Simulation summary

| formula | functional | equilibrium interfacial distance d0 [angstrom] |
|---|---|---|
| Pt3Sn(111) on TaN-ended TaN(11−21) (ε-TaN structure) | r2SCAN+rVV10 | 2.21 |
| TiAl(101)/Hf-terminated SrHfO3(101) (orthorhombic perovskite type) | r2SCAN+rVV10 | 1.44 |
| Pd(111)/SnO2(110) (rutile type) | r2SCAN+rVV10 | 1.72 |
| Ni(111) on MgAl2O4(001) (spinel structure) | r2SCAN+rVV10 | 2.28 |
| Cu(111) on LaGaO3(100) (orthorhombic perovskite structure) | r2SCAN+rVV10 | 1.64 |
| Ag(111)/GaN(10−10) (wurtzite type) | r2SCAN+rVV10 | 2.31 |
| TiAl(101)/CaZrO3(001) (orthorhombic perovskite type) | r2SCAN+rVV10 | 1.31 |
| Pt(111)/Ta3N5(011) (pseudobrookite type) | r2SCAN+rVV10 | 1.47 |
| Bi(0001) on Nb2O5(110) (B-type pentoxide structure) | r2SCAN+rVV10 | 2.44 |
| Ta(110)/Sr-terminated SrHfO3(101) (orthorhombic perovskite type) | r2SCAN+rVV10 | 2.44 |
| Ni(111)/YAlO3(100) (orthorhombic perovskite type) | r2SCAN+rVV10 | 1.74 |
| In(101)/Ca-terminated CaZrO3(010) (orthorhombic perovskite type) | r2SCAN+rVV10 | 2.64 |
| W(110)/TeO2(101) (paratellurite type) | r2SCAN+rVV10 | 1.57 |
| Ni(001)/C(111) (diamond structure) | r2SCAN+rVV10 | 1.77 |
| V(110)/Hf-terminated SrHfO3(010) (orthorhombic perovskite type) | r2SCAN+rVV10 | 1.45 |
| Au(111)/La-terminated La2SiO5(010) (X1 oxyorthosilicate type) | r2SCAN+rVV10 | 2.37 |
| Re(0001)/Sr-terminated SrSnO3(010) (orthorhombic perovskite type) | r2SCAN+rVV10 | 2.43 |
| Fe(110)/CaCO3(10−14) (calcite type) | r2SCAN+rVV10 | 2.21 |
| NiAl(110)/Si3N4(10−10) (β-silicon nitride structure) | r2SCAN+rVV10 | 1.96 |
| Ir(111)/ScPO4(100) (zircon type) | r2SCAN+rVV10 | 2.14 |
| Os(0001)/PbO(001) (litharge type) | r2SCAN+rVV10 | 2.57 |
| Ru(0001)/KCl(110) (rock salt type) | r2SCAN+rVV10 | 2.70 |
| Sn(100) on Ti-ended Ti2AlC(0001) (211 MAX structure) | r2SCAN+rVV10 | 2.33 |
| Ta(110)/BaO(110) (rock salt type) | r2SCAN+rVV10 | 1.84 |